compound  symmetry  functional  volume [Å³/atom]
Ba2 Bi2 Cd1  Ibam  PBE  40.7